DFT-PBEsol gives the palladium nickel silicide PdNiSi (P4/nmm, No. 129) a resistivity at 300 K of 10 μΩ cm. r2SCAN+SOC predicts that the Ta-W compound TaW₂ (Cmcm, No. 63) (at the lattice parameters of TaNb₂) has a density of states within about 0.2 eV of the Fermi level of 0.478 states/eV per atom. DFT-PBEsol gives ordered Sc₀.₅Ga₀.₅N (R-3m, No. 166) a hole mass (harmonic mean over directions) of 0.640 m_e, a shear modulus (Hill average) of 130.7 GPa, a Young's modulus (Hill average) of 326.6 GPa, an elastic constant C11 of 428.5 GPa and an elastic constant C12 of 129.6 GPa. vdW-DF-cx gives Ti₂CoIr₂CuGa₂ (P-4m2, No. 115) a net magnetic moment of 0.2 μB per atom. DFT-r2SCAN predicts that ordered GaP₀.₇₅Sb₀.₂₅ (I-42m, No. 121) has a lattice constant a of 5.620 Å, a lattice constant c of 11.21 Å, a density of 4.630 g/cm³ and a mean distance to the nearest neighbour of 2.398 Å. DFT-HSE06 gives the Ca-Cu-Zn compound Ca₂CuZn₆ (P-3m1, No. 164) a theoretical band gap of 0.0 eV. When GaP (F-43m) is measured, the longitudinal speed of sound is 6.32 km/s (298 K) and the transverse speed of sound is 3.75 km/s. When GaP (sphalerite, F-43m) is measured, the Knoop hardness is 945 kgf/mm² (25 g load). When GaP (zincblende, F-43m) is measured, the Poisson's ratio is 0.307. DFT-PBEsol predicts that the gallium phosphide GaP (P4₂/mnm, No. 136) has an elastic constant C33 of 165.0 GPa, an elastic constant C44 of 40.50 GPa, a Poisson's ratio (Hill average) of 0.292, a Vickers hardness (empirical estimate) of 5.673 GPa, a longitudinal speed of sound in a polycrystal of 5.693 km/s and a transverse speed of sound in a polycrystal of 3.088 km/s. PET-OMAD-S (machine-learned potential) predicts that the Ba-Pd-Zn compound BaPdZn₃ (I4mm, No. 107) has a shear modulus (Hill average) of 17.87 GPa, a Young's modulus (Hill average) of 48.41 GPa, an elastic constant C11 of 81.11 GPa, an elastic constant C12 of 30.76 GPa, an elastic constant C13 of 49.71 GPa and an elastic constant C33 of 80.58 GPa. rSCAN gives L12 TiCo₃ (Pm-3m, No. 221) (biaxial ε∥ = -0.75%, (001) plane) (remark: doubtful) a density of states within about 0.2 eV of the Fermi level of 0.841 states/eV per atom, a mean Fermi velocity of 2.803 10⁵ m/s, a spin polarisation near the Fermi level of -91.67 % and a largest spin moment on one atom of 1.291 μB. DFT-HSE06 predicts that Sb₄AlN₅ (R3m, No. 160) has a formation energy of 0.4 eV per atom. In the lab, ZnSiO3 (amorphous) shows a refractive index of 1.65 (at 589 nm). DFT-r2SCAN gives ZnSiO3 (Ibam) a mean electronic relative permittivity of 2.566 and a long-wavelength refractive index (mean over directions) of 1.602. PET-OMAD-S (machine-learned potential) gives the Ir-Ag compound Ir₂Ag (I4/mmm, No. 139) a formation energy of 0.2 eV per atom. WC predicts that BeInAlTeSe₃ (P1, No. 1) (under 1.5 GPa) has a theoretical band gap of 1.2 eV. DFT-r2SCAN predicts that the ruthenium palladium oxide RuPdO₂ (R-3m, No. 166) has a resistivity times mean free path, ρλ (in the basal plane) of 6.677 10⁻¹⁶ Ω m². HSE12s gives TaNbV4 (F-43m) a density of states within about 0.2 eV of the Fermi level of 1.292 states/eV per atom. DFT (LDA) gives Lu₄CS₃ (I4/mmm, No. 139) a density of states within about 0.2 eV of the Fermi level of 0.286 states/eV per atom. WC predicts that the Ni-Rh-Al compound NiRh₄Al₅ (P4/m, No. 83) has a density of states within about 0.2 eV of the Fermi level of 0.415 states/eV per atom. DFT-r2SCAN predicts that Pd₂P₄S₅O₇ (P1, No. 1) has a volume of 17 Å³ per atom. SCAN predicts that Li₅PO (P4/mmm, No. 123) has a formation energy of -1.2 eV per atom. DFT-r2SCAN predicts that the cobalt nickel oxide CoNiO₃ (R-3, No. 148) (remark: without LO-TO splitting) has a highest zone-center phonon frequency of 633 cm⁻¹. r2SCAN+D3(BJ) predicts that Ga4SeS3 (Cm) has a mean electron effective mass of 0.24 electron masses. DFT-PBEsol predicts that the Mg-Zr-Sn compound MgZr₂Sn (P4/mmm, No. 123) has a density of states within about 0.2 eV of the Fermi level of 0.793 states/eV per atom, a mean Fermi velocity of 4.129 10⁵ m/s, a shear modulus (Hill average) of 47.61 GPa, a Young's modulus (Hill average) of 122.1 GPa, an elastic constant C11 of 128.9 GPa and an elastic constant C12 of 76.16 GPa. HSE06+D3(BJ) predicts that the calcium thorium bromide CaThBr₆ (C2/m, No. 12) has a theoretical smallest direct gap of 4.949 eV. TM predicts that the vanadium ruthenium silicide VRuSi (P6₃/mmc, No. 194) (remark: doubtful: it includes the strain energy of another functional's geometry) has a formation energy of -0.6 eV per atom. MACE-MPA-0 (machine-learned potential) gives the Sr-Pd-Cu compound Sr₂PdCu (R3m, No. 160) a formation energy of -0.4 eV per atom. r2SCAN+rVV10 gives the cesium nickel fluoride Cs₂NiF₅ (P4/mmm, No. 123) (-1.2% [001] uniaxial strain) a largest spin moment on one atom of 0.831 μB, an energy relative to the unstrained cell of 0.629 meV/atom and a uniaxial stress, positive in tension of -0.841 GPa. MACE-MPA-0 (machine-learned potential) gives Mo3Rh2Pt (P-6m2) (on the lattice of Mo3Rh2Ni) a lowest optical phonon at the zone centre (negative if imaginary) of 71.40 cm⁻¹. DFT-r2SCAN gives AgGaGeSe₄ (I-4, No. 82) (+2.4% [100] uniaxial strain) a volume of 26 Å³ per atom. rVV10 gives RuSF (P3m1, No. 156) a density of states within about 0.2 eV of the Fermi level of 0.832 states/eV per atom, a mean Fermi velocity of 1.416 10⁵ m/s, a spin polarisation near the Fermi level of -37.88 % and a largest spin moment on one atom of 0.361 μB. r2SCAN+D3(BJ) gives ordered Mg₀.₅Hg₀.₂₅Zn₀.₂₅Te (R3m, No. 160) a volume of 32 Å³ per atom. DFT-PBEsol predicts that Ba6SnS8 (Fm-3m) has a volume of 32 Å³ per atom. DFT-PBEsol predicts that Hf2SnSiO8 (I-4m2) has a static dielectric constant of 38.